First-principles data

Task: estimate the r²SCAN with HSE06 band edges result for Bi vacancy in SrBi6O4(PO4)4 [P-1] (site 2i at 0.33 0.13 0.51, in the growth that favours it most) (remark: further charges may be stable).
Answer: formation energy (EF = Eg/2) 1.41 eV

Q: What does hybrid DFT (HSE06) give for a vacancy on the O sublattice in TiBaO3 [C222_1, orthorhombic] (on the 4b lattice site at 0, 0.52, 0.25) (remark: further charges may be stable)?
A: The (2+/+) thermodynamic transition level above the valence band edge is 3.60 eV, the (2+/+) thermodynamic transition level below the conduction band edge is 0.00 eV, the (+/0) thermodynamic transition level above the valence band edge is 3.60 eV and the (+/0) thermodynamic transition level below the conduction band edge is 0.00 eV.

Task: estimate the DFT (r2SCAN) result for a (01-12)-oriented surface of Gd2CCl [R-3m, rhombohedral] (Gd termination above CCl).
Answer: scalar surface stress ½ Tr f (positive if tensile) 1.3 N/m

Q: What does DFT (r2SCAN) give for the (13-1) surface of CrP4 [C2/c] (ending in P over 2 P)?
A: The scalar surface stress ½ Tr f (positive if tensile) is 0.5 N/m.

Task: estimate the r²SCAN with HSE06 band edges result for a vacancy on the Si sublattice in TiZrCa2Si2O10 [P-1, triclinic] (Δμ at the growth limit of lowest defect ΔHf) (remark: further charges may be stable).
Answer: ΔEf(q = +4) with the Fermi energy at the VBM -0.22 eV, ΔEf(q = +3) with the Fermi energy at the VBM 0.29 eV, ΔEf(q = +2) with the Fermi energy at the VBM 2.10 eV, ΔEf(q = +1) with the Fermi energy at the VBM 3.81 eV, ΔEf(q = 0) with the Fermi energy at the VBM 5.67 eV and ΔEf(q = -1) with the Fermi energy at the VBM 7.92 eV

Task: estimate the r²SCAN+rVV10 result for AsP [P2_1/m, monoclinic].
Answer: monolayer thickness excluding van der Waals radii 1.44 Å, strain ε of the layer when freed from the bulk -0.4 %, stacking period per layer in the parent crystal 4.64 Å and minimum interlayer atom–atom distance 3.79 Å

Q: What does r²SCAN+rVV10 give for the (110) surface of Hg2CdTe2Se [Cmc21] (ending in Cd over HgTeSe)?
A: The surface formation energy is 0.31 J/m2.

Q: What does DD-RSH-CAM give for a substitutional Zr impurity at the La site in AgLa3O6 [P2/m, monoclinic] (crystallographic site 2n, (x, y, z) = (0.39, 0.5, 0.23)) (remark: further charges may be stable)?
A: The (+/0) thermodynamic transition level above the valence band edge is 2.02 eV and the (+/0) thermodynamic transition level below the conduction band edge is 1.41 eV.

Task: estimate the DFT (r2SCAN) result for a (100)-oriented surface of Zr8CN2 [C2/m, monoclinic] (Zr termination above Zr3N).
Answer: Δz of surface Zr (positive away from the slab center) -0.06 Å

Q: What does hybrid DFT (HSE06) give for a substitutional Cl impurity at the Se site in 2H-WSe2 [P6_3/mmc, hexagonal]?
A: The emission FWHM at 300 K for hole capture in charge state 0 is 0.24 eV.

Task: estimate the r²SCAN with HSE06 band edges result for a substitutional Be impurity at the B site in quartz-type BAsO4 (remark: further charges may be stable).
Answer: (0/−) thermodynamic transition level above the valence band edge 1.99 eV and (0/−) thermodynamic transition level below the conduction band edge 4.58 eV

Q: What does r²SCAN with HSE06 band edges give for a substitutional Sb impurity at the Ge site in MgGeP2 [I-42d, tetragonal]?
A: The zero-phonon line energy E_ZPL for capture of a hole by the defect with charge 0 is 1.64 eV, the structural relaxation energy after a defect of charge 0 captures a hole is 0.39 eV, the average phonon energy for hole capture in charge state 0 is 27 meV, the lower-bound Huang-Rhys factor for capture of a hole by the defect with charge 0 is 14.6, the classical barrier ΔEb for non-radiative hole capture in the 0 charge state is 1.00 eV and the peak emission energy Eem for hole capture at charge 0 (if radiative) is 1.25 eV.

Task: estimate the DFT (r2SCAN) result for the (100) surface of Ba2ZnGe2OS6 [P-421m] (ending in S over Ba).
Answer: occupied surface-state energy referenced to the valence band top 0.60 eV and scalar surface stress ½ Tr f (positive if tensile) 0.9 N/m

Q: What does r²SCAN+U give for ScNi2SbO6 [R3, rhombohedral]?
A: The energy above the convex hull is 0.0 meV per atom, the ρ is 5.81 g/cm^3 and the ΔEf with SOC is -2.085 eV/atom.

Q: What does hybrid DFT (HSE06) give for a (10-14)-oriented surface of Au3LaF12 [R-3c, rhombohedral] (F (out of AuF2) termination above F, AuF (out of AuF2) and F, from the bulk band edges)?
A: The conduction band minimum below the vacuum level is 5.17 eV.

Task: estimate the r²SCAN+rVV10 with HSE06 band edges result for a substitutional In impurity at the Cd site in ordered CdTe0.2S0.8 [I-4m2, tetragonal] (crystallographic site 4e, x/a = 0, y/b = 0, z/c = 0.19).
Answer: (+/0) thermodynamic transition level above the valence band edge 1.36 eV and (+/0) thermodynamic transition level below the conduction band edge 0.02 eV